DFT results

AlSiS3 [C2/m] by optB86b-vdW => V/N 19.3 Å^3/atom
Hf6Ta2PbSnB14 [P3m1] by DFT-r2SCAN => Wulff-averaged surface energy 0.49 J/m2, surface area fraction of the dominant form on the equilibrium crystal shape 87 %, elongation of the Wulff shape 1